Simulation summary

Calculations on V3W (Fm-3m) with HSE06 (remark: doubtful: it includes the strain energy of another functional's geometry) yield a heat of formation of 0.0 eV atom⁻¹. With HSEsol, we obtain for Pt₅Cu (110) (C2/m, No. 12) (10.7-Å-thick slab) (remark: doubtful: it includes the strain energy of another functional's geometry) a surface energy of 2.2 J m⁻².